Computed values

formula & symmetry & case & theory & result \\
\hline
(1 0 0)-oriented Ni2GeSi surface & Pmn2_1, No. 31 & 8.4-Å-thick slab & DFT-PBEsol & work function 4.80 eV \\
Ta2AsP & Imm2, No. 44 & - & optB86b-vdW & calculated bandgap energy 0.00 eV \\